First-principles data

With r²SCAN, we obtain for Hf1 In1 Zn1 Zr1 (I4/mmm) a lattice constant a of 4.331 Å, a lattice constant c of 16.90 Å, a density of 9.429 g/cm³, a mean distance to the nearest neighbour of 2.927 Å, a shortest distance from In to its first shell of neighbours of 3.062 Å and a longest distance from In to its first shell of neighbours of 3.193 Å.
With r²SCAN, we obtain for Ir1 Li1 Sn1 Zr1 (F-43m) a lattice constant a of 6.457 Å, a density of 10.09 g/cm³ and a mean distance to the nearest neighbour of 2.796 Å.
With r²SCAN, we obtain for Cs2 F6 Li1 Rh1 (P-3m1) a lattice constant a of 6.220 Å, a lattice constant c of 5.133 Å, a density of 4.727 g/cm³ and a mean distance to the nearest neighbour of 2.218 Å.
Calculations on Cu3 N1 Pd1 (Pm-3m) with r²SCAN yield a lattice constant a of 3.844 Å, a density of 9.095 g/cm³ and a mean distance to the nearest neighbour of 2.081 Å.